Computed values

Crystal  Symmetry  Case  Functional  Remark  Result
Ir  -  lithium at a substitutional site  GGA-PBEsol  this method missed its lab check  Ω_rel -2.6 Å3; dE_f/dε for biaxial strain in the (111) plane, tension positive 94 meV/%; slope of defect formation energy vs. axial tensile strain, uniaxial stress in the [100] direction 27 meV/%
B20 CoSi  P213  zinc on the cobalt site  GGA-PBEsol  not checked against measurements  Ω_rel 5.4 Å3; dE_f/dε for biaxial strain in the (001) plane, tension positive -98 meV/%; slope of defect formation energy vs. axial tensile strain, uniaxial stress in the [100] direction -35 meV/%
hexagonal La2O3  P-3m1  Cu on La's site, in its lowest form at each charge  r²SCAN  not checked against measurements  relaxation volume ΔV_rel of the 0 charge state -5.6 Å3; slope of the defect formation energy versus biaxial strain in the (001) plane (tensile positive) for charge state 0 -44 meV/%; strain sensitivity of the defect formation energy under [100] uniaxial tensile stress, signed minimum over orientations (q = 0) -35 meV/%; strain sensitivity of the defect formation energy under [100] uniaxial tensile stress, signed maximum over orientations (q = 0) 8 meV/%
4H-SiC  P63mc  B on C's site next to F on C's site, in its lowest form at each charge  r²SCAN  not checked against measurements  relaxation volume ΔV_rel of the 0 charge state 9.2 Å3; slope of the defect formation energy versus biaxial strain in the (001) plane (tensile positive) for charge state 0 -173 meV/%; strain sensitivity of the defect formation energy under [100] uniaxial tensile stress, signed minimum over orientations (q = 0) -152 meV/%; strain sensitivity of the defect formation energy under [100] uniaxial tensile stress, signed maximum over orientations (q = 0) 79 meV/%